Calculated properties

r2SCAN+rVV10 run on Hf0.5Zr0.5O2, polar orthorhombic Pca21 structure, O sublattice 1.56% vacant with no charge compensation, coherent with the (111) plane of the polar phase at +2% biaxial strain, in its own most stable orientation, one SQS supercell (Hf16Zr16O63) finished: effective coordination number of Hf = 6.7, average bond length lav of Hf = 2.143 Å, effective coordination number of Zr = 6.4, average bond length lav of Zr = 2.152 Å, effective coordination number of O = 3.4, average bond length lav of O = 2.147 Å
r2SCAN on r2SCAN+rVV10 geometries run on AlN(0001) with its top Al layer fully capped by OH and H2O in a 3:1 ratio, C atom (in C8H26HfN4; bonded to 3 H and N; one of 8 alike) of reacted Hf(NMe2)4 (turned into C8H26HfN4 (with H2 from the slab, on O)), surface concentration Γ = 1.00 nm⁻² (remark: the slab has an unscreened polarization field; the surface is metastable, as it has a lower form; other products may be lower) finished: ground-state q_Bader(C) = 0.39 e, Bader charge of C with the core hole (hole charge included) = -0.75 e, extra electrons in the adsorbate's Bader volumes with the core hole relative to the ground state (overestimate of charge transfer) = 0.13, spread of the C 1s initial-state shifts across like atoms (highest minus lowest) = 0.52 eV
RPBE//rev-vdW-DF2 run on decomposition of surface-bound CH2CH2I to surface-bound C2H4 and iodine adatom on Pt(111) (remark: not checked against measurements) finished: ΔrE for separately adsorbed species = -1.35 eV
RPBE//rev-vdW-DF2 run on HI adsorbed on Mo(110) precovered with 1.7 C6H6 per nm², 1.75 nm² cell (remark: the same calculation in rev-vdW-DF2 missed its lab check on clean surfaces; an adsorbed state may be short-lived; the clean surface's cell may differ in width) finished: shift in adsorption energy vs. the clean surface (positive if weaker) = 0.10 eV
HSE06 on r2SCAN geometries run on amorphous phase of In-Ga-Zn-O with 1:4:1 cation stoichiometry, O atom (bonded to 1 In and 2 Ga; 2.73 Å from the defect) at interstitial H (charge +1; as a hydroxyl; nearest metals Ga at 2.3 Å, In at 2.5 Å, In at 2.5 Å, Ga at 2.6 Å and Ga at 2.8 Å) (remark: such values missed their lab check; a learned potential made the glass) finished: C_Q (e²qQ/h) of ¹⁷O = 6.89 MHz
rev-vdW-DF2 run on (101) surface of α-cristobalite SiO2 with 4.9 Q³ silanols/nm², band of the O-H stretch of hydrogen-bonded OH bonded to Si (one mode per cell) at the reacting site before the step O-HfCl3* + HCOOH → O-HfCl2(O2CH)* + HCl (earlier: HfCl4 binds at O-H and loses Cl as HCl), 1.6 nm² per periodic cell (remark: such values missed their lab check in r2SCAN+rVV10) finished: vibrational frequency in the harmonic approximation = 3487 cm⁻¹
r2SCAN+rVV10 run on vacuum-separated Hf0.5Zr0.5O2 (100) slab containing 6 cation planes and constructed from the nonpolar orthorhombic structure (space group Pbcn), indexed using lattice parameters 4.9, 5.7 and 5.2 Å, alternating planes of hafnium and zirconium, uptake of 1 HF per 30 Å² cell on each face (remark: not checked against measurements) finished: ECoN in cation layer 1 from the surface (mean of both sides) = 5.2, ECoN in cation layer 2 from the surface (mean of both sides) = 5.9, ECoN in cation layer 3 from the surface (mean of both sides) = 5.8
binary-encounter-Bethe (BEB) theory on G0W0 levels//ωB97X-D3(BJ) run on gaseous HfEt(NMe2)2, name: bis(dimethylamido)(ethyl)hafnium (remark: not checked against measurements) finished: total ionisation cross section σ_ion for 8 eV electrons = 0.668 Å², total ionisation cross section σ_ion for 10 eV electrons = 1.95 Å², total ionisation cross section σ_ion for 12 eV electrons = 3.51 Å², total ionisation cross section σ_ion for 15 eV electrons = 6.71 Å², total ionisation cross section σ_ion for 20 eV electrons = 13.2 Å², total ionisation cross section σ_ion for 30 eV electrons = 22.2 Å²
rev-vdW-DF2 run on a single In adatom on Si(100)-(2×1), with one H on each dimer atom (remark: the same calculation in r2SCAN+rVV10 missed its lab check on barriers) finished: ΔE_hop, easy direction = 0.289 eV, Ed (hopping, second easiest direction) = 0.345 eV
ωB97M-V/C-PCM//B3LYP-D4 run on Sc–N bond cleavage in Sc(OH)2(H2O)-NHSc(OH)2(H2O) (a cluster model of ScN) by HCl in aqueous solution, with 3 extra waters treated explicitly, 1 mol L⁻¹ preassembled etchant, metal first coordinates the incoming group (remark: this method missed its lab check; the change with temperature is unreliable; the metal has fewer neighbors than in many solids, so may react far more easily than its film; the metal may hold too few waters; ωB97M-V's barriers on metals are below measured ones; forms with a further bridge, which can be much lower, were left out) finished: log10 of the Eyring rate constant per bond (s⁻¹) at 80 °C and 1 M preassociated etchant = 1.2
LAK on r2SCAN geometries run on amorphous phase of In-Ga-Zn-O with 2:1:1 cation stoichiometry, Ga atom (bonded to 5 O at 1.85 to 1.98 Å), quenched sample no. 8, free of defects (remark: such values missed their lab check; a learned potential made the glass) finished: C_Q(⁷¹Ga) = 9.1 MHz
r2SCAN+rVV10 run on Ge(100)-(2×1), with one Cl on each dimer atom, after adsorbing 1.6 O per nm², 1.28 nm² cell (remark: a rebuilt layer, which a real surface needn't reach; from a provisional projection) finished: initial mean ICOHP of intact Ge–Ge backbonds, surface Ge later bonded to 1 added O = -5.19 eV, average back-bond ICOHP to Ge after surface modification (unbroken bonds, surface Ge with 1 added O) = -5.31 eV
r2SCAN run on amorphous GaZnO_x (Ga/Zn = 5/1), Zn atom (bonded to 4 O and 1 H; to 5 O without the defect; 2.20 Å from the defect) at an O vacancy with one H 2.9 Å away (charge -1; as H on metal; the missing O was bonded to 3 Ga; the metals nearest to the vacant site are Ga at 1.5 Å, Ga at 1.6 Å, Ga at 2.1 Å, Ga at 3.1 Å and Ga at 3.5 Å) (remark: not checked against measurements; a learned potential made the glass; metals trap two of the electrons; without the cell's charged background, about 0.2 eV higher per unit of positive charge; with the core hole its sign may differ) finished: initial-state Zn 1s core-level binding energy shift relative to the Zn average in the defect-free film = 0.11 eV, Zn 1s binding energy shift in the initial-state approximation, relative to the same atom without the defect = 0.23 eV
PW6B95-D3(BJ)//ωB97X-D3(BJ) run on an intermediate of the gas-phase ligand exchange Ni(Me-amd)2 + AlH3 → NiH(Me-amd) + AlH2(Me-amd), singlet, with both the old and the new bonds; Me-amd: N,N'-dimethylacetamidinate (remark: not checked against measurements; spin-contaminated) finished: relative enthalpy ΔH at 298 K (isolated reactants taken as zero) = -215.2 kJ/mol
LC-ωPBE-D3(BJ)/SMD//B3LYP-D4 run on Ge–O bond cleavage in Ge(OGeH3)2(OH)-OGeH3 (a cluster model of GeO2) by OH⁻ in aqueous solution, 3 extra explicit H2O, [etchant] = 1 M, associative pathway (remark: this method missed its lab check) finished: Gibbs free energy of the reactant complex relative to the separated reactants at 25 °C = 0.8 kJ/mol, Gibbs free energy of the first transition state (Ge-O bond formation and 2 H transfers) relative to the separated reactants at 25 °C = 46.1 kJ/mol, free energy of the adduct intermediate relative to the isolated reactants at 25 °C = 6.0 kJ/mol, Gibbs free energy of TS2 (Ge–O bond cleavage) relative to the separated reactants at 25 °C = 36.9 kJ/mol, product-complex free energy at 25 °C, referenced to the free reactants = 10.7 kJ/mol
DD-RSH-CAM run on Al7 In1 N8 [Cm, monoclinic], gold at an interstitial site (Au(i)), ordered alloy (remark: a lower state may be missing; spin-orbit coupling matters here, and is left out; less sure for a partly filled d or f shell; a charge may not be stable; this method missed its lab check) finished: ε(4+/+) − Ev = 0.19 eV, Ec − ε(4+/+) = 5.03 eV
LAK on r2SCAN geometries run on amorphous GaZnO_x (Ga/Zn = 1/2), O atom (neighbours Zn at 1.92 Å (which has 3 O), Zn at 1.93 Å (4 O), Zn at 1.95 Å (4 O), Zn at 2.08 Å (5 O); 3.52 Å from the defect) at an O vacancy holding one H (charge 0; as H on metal; the missing O was bonded to 1 Ga and 3 Zn; nearest metals Zn at 1.7 Å, Zn at 2.0 Å, Zn at 2.1 Å, Ga at 2.2 Å and Zn at 3.3 Å) (remark: not checked against measurements; a learned potential made the glass; this form is never the stable one in HSE06) finished: ¹⁷O isotropic hfcc = -50.6 MHz, ¹⁷O hyperfine coupling Axx (smallest-magnitude principal value) = -41.6 MHz, principal value of A(¹⁷O) with the second-largest magnitude = -41.6 MHz, largest-magnitude ¹⁷O A-tensor principal component = -68.7 MHz
HSE06 ΔSCF on r2SCAN+rVV10 geometries run on fluorinated (001) surface of monoclinic HfO2 with a bridging F coverage of 7.6 nm⁻², F atom (bonded to Hf of the surface) of reacted SiF4 (split into F3Si (on Hf and O) and F (on Hf)), surface concentration Γ = 0.95 nm⁻² (remark: not checked against measurements; one of several forms of this termination; the surface is metastable, as it has a lower form; other products may be lower) finished: F 1s core-level shift (CLS) from the line of F bound to Si in gas-phase SiF4 = -4.71 eV
HSE06 on r2SCAN+rVV10 geometries run on La-doped polar orthorhombic ZrO2 (Pca2₁) with La on 6.25% of cation sites and charge-compensating vacancies on 1.56% of O sites, uniform cation-plane-crossing switching path through Pbcm (oxygen crosses), (001) film, ε_biax = +3%, one quasirandom Zr30La2O63 cell (remark: not checked against measurements) finished: polarization reversal barrier = 187.3 meV per formula unit
r2SCAN+rVV10 run on vacuum-separated ZrO2 (001) slab containing 6 cation planes and constructed from the non-centrosymmetric orthorhombic structure (space group Pca2_1), polar axis [001], no adsorbates, faces labeled by the initial (as-cut) polarization direction (remark: this method missed its lab check; the film left that phase as it relaxed, and what it became depends on the search) finished: percent change in the distance between cation planes 1 and 2 with respect to the bulk (counting from the positively polarized surface) = 4.7 %, percent change in the distance between cation planes 2 and 3 with respect to the bulk (counting from the positively polarized surface) = 4.3 %, percent change in the distance between cation planes 4 and 5 with respect to the bulk (counting from the positively polarized surface) = 4.3 %, percent change in the distance between cation planes 5 and 6 with respect to the bulk (counting from the positively polarized surface) = 4.7 %
r2SCAN run on amorphous In-Ga-Zn oxide (In:Ga:Zn = 3:2:1), Ga atom (bonded to 5 O; to 6 O without the defect; 3.68 Å from the defect) at interstitial H (charge -1; as H on metal; nearest metals Ga at 1.7 Å, In at 2.1 Å, In at 2.1 Å, In at 2.9 Å and Ga at 3.2 Å) (remark: not checked against measurements; a learned potential made the glass; usually not the lowest form at this charge; without the cell's charged background, about 0.2 eV higher per unit of positive charge; with the core hole its sign may differ) finished: initial-state Ga 1s core-level binding energy shift relative to the Ga average in the defect-free film = 0.34 eV, Ga 1s binding energy shift in the initial-state approximation, relative to the same atom without the defect = 0.11 eV
r2SCAN run on rock-salt MgO, boron–boron defect pair (B(Mg)–B(Mg)), charge 0, atom: O with 1 B at 1.49 Å and 4 Mg at 1.98 to 2.29 Å, 1.5 Å from the defect (remark: leaves out electrons in basins with no nucleus) finished: O Bader charge q (ground state) = -1.64 e, defect-induced change in the Bader charge on oxygen = 0.03 e
r2SCAN+rVV10 run on clean Ru(0001), gain peak (mostly the antisymmetric stretch of H bonded to B and Ru) in the infrared difference spectrum (after less before, reacting groups only, field normal to the surface, 20 cm-1 line width) of the step BH3 → BH2* + H*, 1.0 nm² per periodic cell (remark: such values missed their lab check in r2SCAN+rVV10; the product may have lower forms) finished: vibrational frequency in the harmonic approximation = 1157 cm⁻¹
RPBE//rev-vdW-DF2 run on RhCp(CO)2 adsorbed on Rh(100) (remark: the same calculation in rev-vdW-DF2 missed its lab check; an adsorbate's ring lies on the surface, and has nearly left its metal) finished: binding energy to the surface (negative if bound) = -1.67 eV, reaction energy to form it from solid rhodium and gaseous CH4, H2O and H2 = 8.92 eV